[r2SCAN] Li₆Ca₂CdO₆ in R3̄, No. 148: crystal density = 3.55 g/cm3, formation energy ΔE_cp relative to the most competing phases = 18 meV per atom, crystal binding energy relative to isolated atoms = 4.32 eV atom⁻¹